We ran r2SCAN on shandite-type Ni3In2Se2 (at a pressure of 4 GPa) and found that its ΔV/V_0 is -4.301 %.
When BaLaCuSe3 (No. 63) (in the unit cell of BaYCuSe3) is calculated with HSE06 (remark: without LO-TO splitting), the highest Γ-point phonon frequency is 218 cm-1.
We ran LDA on RbIrS2 (No. 166) and found that its heat of formation is -0.9 eV per atom.
When Al3PAsSb (No. 8) is calculated with PBEsol (remark: doubtful), the average high-frequency dielectric constant is 10.16 and the static refractive index n(0) averaged over directions is 3.187.